Computed values

When a neutral Mg-on-Sn antisite in Mg3Zn2Sn (P4/mmm) (54-atom cell) is calculated with optB88-vdW, the DOS within ~0.4 eV of E$_F$ is 0.370 states/eV per atom.
We ran BEEF-vdW on PtPd2Ge4 (R-3m) and found that its DOS within ~0.4 eV of E$_F$ is 0.362 states/eV per atom.
When tetragonal CdPbS$_2$ (P4/mmm, No. 123) is calculated with r²SCAN+rVV10, the DOS within ~0.4 eV of E$_F$ is 0.113 states/eV per atom and the enthalpy of mixing ΔH$_{mix}$ from the Fm$\bar{3}$m end members PbS and CdS is 80.73 meV atom⁻¹.
We ran r²SCAN+rVV10 on a Te substitutional on Se (Te$_{\mathrm{Se}}$) (site 4 of 4) in hexagonal TaMo$_3$Se$_8$ (P$\bar{6}$m2, No. 187) (1-in-24 replacement) and found that its DOS within ~0.4 eV of E$_F$ is 0.204 states/eV per atom.
We ran DFT (LDA) on rhombohedral Sc$_3$Ti$_5$N$_8$ (R$\bar{3}$m, No. 166) and found that its DOS within ~0.4 eV of E$_F$ is 0.355 states/eV per atom.
We ran hybrid DFT (HSE06) on a Ta substitutional on Cu (Ta$_{\mathrm{Cu}}$) in hexagonal Cu$_3$Sn (P6$_3$/mmc, No. 194) (1-in-18 replacement) and found that its DOS within ~0.4 eV of E$_F$ is 0.257 states/eV per atom.
When Pb substituting for Sb (4-fold site) in LaCu2Sb2 (Cmme) (1 in 12) is calculated with DFT (r2SCAN), the DOS within ~0.4 eV of E$_F$ is 0.264 states/eV per atom.
We ran WC on a Sn substitutional on Ti (Sn$_{\mathrm{Ti}}$) in tetragonal Rb$_2$TiF$_5$ (P4/mmm, No. 123) (1-in-4 replacement) and found that its DOS within ~0.4 eV of E$_F$ is 0.234 states/eV per atom, its DOS spin polarization near E$_F$ is 96.95 %, its total magnetization of the cell is 1.997 μB and its maximum atom-resolved spin moment is 0.656 μB.
When a neutral interstitial N atom (N$_{\mathrm{i}}$) in tetragonal CrAu$_3$ (I4/mmm, No. 139) (32-atom simulation cell) is calculated with r²SCAN+rVV10, the DOS within ~0.4 eV of E$_F$ is 0.330 states/eV per atom, the DOS spin polarization near E$_F$ is -12.18 %, the total magnetization of the cell is 2.171 μB and the maximum atom-resolved spin moment is 3.866 μB.
When a Ru substitutional on Co (Ru$_{\mathrm{Co}}$) (site 1 of 2) in tetragonal Fe$_5$Co$_3$ (P4/mmm, No. 123) (1-in-12 replacement) is calculated with DFT (r2SCAN), the DOS within ~0.4 eV of E$_F$ is 0.339 states/eV per atom, the DOS spin polarization near E$_F$ is -16.70 %, the total magnetization of the cell is 75.96 μB and the maximum atom-resolved spin moment is 2.993 μB.
When an In substitutional on Ge (In$_{\mathrm{Ge}}$) in tetragonal ScZn$_2$Ge (P4/mmm, No. 123) (1-in-8 replacement) is calculated with DFT (LDA), the DOS within ~0.4 eV of E$_F$ is 0.319 states/eV per atom.
When a neutral Pd antisite on the Ti site (Pd$_{\mathrm{Ti}}$) (site 2 of 4) in tetragonal Ti$_8$PdNi$_3$ (P4/mmm, No. 123) (48-atom simulation cell) is calculated with BEEF-vdW, the DOS within ~0.4 eV of E$_F$ is 0.938 states/eV per atom, the DOS spin polarization near E$_F$ is -0.37 %, the total magnetization of the cell is 1.902 μB and the maximum atom-resolved spin moment is 0.222 μB.
We ran rVV10 on a neutral S-on-Te antisite in Hf3S3Se2Te (P3m1) (36-atom cell) and found that its DOS within ~0.4 eV of E$_F$ is 0.162 states/eV per atom.
When La substituting for Sr in SrPtPd2As (C2/m) (1 in 6) is calculated with BEEF-vdW, the DOS within ~0.4 eV of E$_F$ is 0.465 states/eV per atom.
We ran DFT (r2SCAN) on a Hf substitutional on Au (Hf$_{\mathrm{Au}}$) in purple plague (AuAl$_2$) (6.25% Hf substitution) (remark: doubtful: the k-mesh, or the interpolation on it, may be too coarse) and found that its DOS within ~0.4 eV of E$_F$ is 0.298 states/eV per atom.
When cubic NaInGe (F$\bar{4}$3m, No. 216) is calculated with MS-PBEl, the DOS within ~0.4 eV of E$_F$ is 0.094 states/eV per atom.